r2SCAN gives the promethium gadolinium nitride PmGd2N3 (space group P-3m1) a formation enthalpy of -1.7 eV/atom.

r2SCAN+rVV10 gives the rubidium lithium promethium selenide RbLiPm2Se4 (space group Cmcm) a formation enthalpy of -2.0 eV/atom.

r2SCAN predicts that the Mn-Fe-Zn compound MnFeZn (space group I4mm) has a formation enthalpy of 0.0 eV/atom.

r2SCAN gives the Ir-Zn compound Ir3Zn4 (space group P63/m) a formation enthalpy of -0.2 eV/atom.

r2SCAN predicts that the Rh-Pd-In compound RhPd5In2 (space group Pbam) has a formation enthalpy of -0.4 eV/atom.

r2SCAN gives the strontium terbium copper sulfide SrTbCuS3 (space group Cmcm) a formation enthalpy of -2.0 eV/atom.

r2SCAN gives Sr2HTeF (space group I-4m2) a formation enthalpy of -2.3 eV/atom.

r2SCAN gives Rh2GaAl (space group P4/mmm) a formation enthalpy of -0.9 eV/atom.

r2SCAN gives the Zr-Pt-Ag compound Zr2Pt9Ag (space group P4/mmm) a formation enthalpy of -0.8 eV/atom.

r2SCAN predicts that Ca3Au4Ge2 (space group C2/m) has a formation enthalpy of -0.7 eV/atom.

r2SCAN gives MnZn6Ga2 (space group C2/m) a formation enthalpy of 0.0 eV/atom.

r2SCAN+rVV10 predicts that the thallium lanthanum scandium telluride Tl3La2ScTe6 (space group C2/m) has a formation enthalpy of -1.2 eV/atom.

r2SCAN+U gives CaNi(SeO4)2 (space group R-3) a formation enthalpy of -1.4 eV/atom.

r2SCAN predicts that Hf3CuAl3Si2 (space group P-62m) has a formation enthalpy of -0.6 eV/atom.

r2SCAN predicts that the palladium telluride Pd13Te2 (space group P-1) has a formation enthalpy of -0.1 eV/atom.

r2SCAN predicts that the Zr-Au compound Zr2Au3 (space group I4/mmm) has a formation enthalpy of -0.6 eV/atom.

r2SCAN predicts that the Y-Mg-Ru compound Y4Mg3Ru (space group P4/mmm) has a formation enthalpy of -0.2 eV/atom.

r2SCAN predicts that Mn2Ga5 (space group P4/mbm) has a formation enthalpy of -0.1 eV/atom.

r2SCAN predicts that the Mg-In-Ga compound Mg6In8Ga (space group R-3) has a formation enthalpy of -0.1 eV/atom.

r2SCAN gives the calcium gallium germanide Ca3Ga4Ge4 (space group Immm) a formation enthalpy of -0.4 eV/atom.

r2SCAN+rVV10 gives K8HBr3Cl4 (space group R-3m) a formation enthalpy of -1.9 eV/atom.

r2SCAN gives the lanthanum platinum silver silicide La2Pt4AgSi3 (space group P-4m2) a formation enthalpy of -1.0 eV/atom.

r2SCAN gives the Ti-Ni-Zn-Al compound TiNi2ZnAl4 (space group I4/mmm) a formation enthalpy of -0.5 eV/atom.

r2SCAN+U predicts that MgCrV(PO4)2F2 (space group P-1) has a formation enthalpy of -2.7 eV/atom.

r2SCAN gives Sc2Ni2Rh4P (space group I4/mmm) a formation enthalpy of -0.8 eV/atom.

r2SCAN+rVV10 predicts that Tl3YNp2Te6 (space group C2/m) has a formation enthalpy of -1.1 eV/atom.

r2SCAN+U gives Cr2WF8 (space group P-1) a formation enthalpy of -2.6 eV/atom.

r2SCAN predicts that the magnesium titanium niobium nitride Mg2TiNbN4 (space group P2/m) has a formation enthalpy of -1.4 eV/atom.

r2SCAN+rVV10 gives the rubidium lead indium chloride RbPbInCl4 (space group I4mm) a formation enthalpy of -1.5 eV/atom.

r2SCAN predicts that Zr4BiAs2P (space group P-6m2) has a formation enthalpy of -1.2 eV/atom.

r2SCAN gives Hf3Zr3GeSb2 (space group P-62m) a formation enthalpy of -0.7 eV/atom.

r2SCAN predicts that the Mg-Ag-Bi compound Mg3Ag2Bi (space group P4/mmm) has a formation enthalpy of -0.1 eV/atom.